compound & symmetry & system & functional & remark & transition level above valence band (+1/-1) [eV] & transition level below conduction band (+1/-1) [eV] \\
\hline
Bi2Se2S & Pnma, no. 62 & fluorine substituting for sulfur (F(S)) & DD-RSH-CAM & further charges may be stable & 1.44 & 0.03 \\